Simulation summary

Q: What does DFT (PBE) give for neutral antisite As on the Sb sublattice in CuPt-ordered GaAs₀.₅Sb₀.₅ (pure-element reservoirs, 28-atom supercell)?
A: The energy of formation is -0.44 eV.

Task: estimate the r2SCAN+D3(BJ) result for a neutral S vacancy in Ga4Se3S in P3m1 (32-atom cell, from the pure elements) (remark: doubtful: it includes the strain energy of another functional's geometry).
Answer: energy of formation 3.75 eV

Task: estimate the DFT (PBE) result for a neutral Cu monovacancy in chalcopyrite CuGaSe₂ (pure-element reservoirs, 32-atom supercell).
Answer: energy of formation 0.44 eV

Q: What does SCAN give for neutral antisite Si on the Ge sublattice (site 6 of 6) in SnSi₅Ge₆ in Pm (pure-element reservoirs, 24-atom supercell)?
A: The energy of formation is 0.00 eV.

Q: What does DFT (PBE) give for a neutral O monovacancy (site 7 of 8) in ordered Ge₀.₅Sn₀.₂₅Si₀.₂₅O₂ in P1 (pure-element reservoirs, 36-atom supercell) (remark: doubtful: it includes the strain energy of another functional's geometry)?
A: The energy of formation is 3.26 eV.

Q: What does MACE-MPA-0 (machine-learned potential) give for a neutral O interstitial in gray Se (pure-element reservoirs, 27-atom supercell)?
A: The energy of formation is -0.52 eV.

Task: estimate the r2SCAN+D3(BJ) result for a neutral P monovacancy (site 2 of 2) in ordered GaP₀.₇₅As₀.₂₅ in Amm2 (pure-element reservoirs, 32-atom supercell) (remark: doubtful: it includes the strain energy of another functional's geometry).
Answer: energy of formation 3.92 eV

Q: What does r2SCAN+D3(BJ) give for a neutral O self-interstitial in Ga₂Al₂GeO₈ in C2/m (pure-element reservoirs, 39-atom supercell) (remark: doubtful: it includes the strain energy of another functional's geometry)?
A: The energy of formation is 2.52 eV.

Task: estimate the AM05 result for a neutral vanadium monovacancy in rutile VO₂ in P4₂/mnm (O-rich case, periodic cell with 24 atoms) (remark: doubtful: it includes the strain energy of another functional's geometry).
Answer: energy of formation -2.75 eV

Task: estimate the DFT (PBE) result for a neutral Mg monovacancy in MgNiO₂ in R3̄m (pure-element reservoirs, 28-atom supercell).
Answer: energy of formation 4.69 eV

Task: estimate the PET-OMAD-S (machine-learned potential) result for neutral antisite Te on the Se sublattice (site 2 of 3) in ordered NbSe₁.₅Te₀.₅ in P3m1 (biaxially strained by +1% in the (0001) plane, supercell of 24 atoms, pure-element chemical potentials) (remark: doubtful: it includes the strain energy of another functional's geometry).
Answer: energy of formation 0.73 eV

Task: estimate the DFT (PBEsol) result for a neutral Cl monovacancy in Cs₂SnCl₆ in Fm3̄m (pure-element reservoirs, 36-atom supercell) (remark: doubtful: it includes the strain energy of another functional's geometry).
Answer: energy of formation 2.28 eV

Task: estimate the AM05 result for a neutral In-on-Sc antisite in ScInO3 in R-3 (40-atom cell, from the pure elements) (remark: doubtful: it includes the strain energy of another functional's geometry).
Answer: energy of formation 4.89 eV

Q: What does revTPSS give for a neutral N monovacancy (site 8 of 16) in ordered Si₂.₂₅Ge₀.₇₅N₄ in P1 (pure-element reservoirs, 28-atom supercell) (remark: doubtful: it includes the strain energy of another functional's geometry)?
A: The energy of formation is 5.29 eV.

Q: What does DFT (PBEsol) give for a neutral Ti monovacancy (site 2 of 2) in Hf₂NbTi₃C₆ in C2/m (pure-element reservoirs, 24-atom supercell) (remark: doubtful: it includes the strain energy of another functional's geometry)?
A: The energy of formation is 8.88 eV.

Task: estimate the PBE+D3(BJ) result for a neutral S vacancy in In4Te2SeS in P3m1 (32-atom cell, from the pure elements) (remark: doubtful).
Answer: energy of formation 2.63 eV